Calculated properties

Crystal & Space group & Functional & Bulk modulus [GPa] \\
\hline
lead tin ruthenium telluride (Pb$_{8}$Sn$_{7}$RuTe$_{16}$) & Cm, #8 & r²SCAN+rVV10 & 37 \\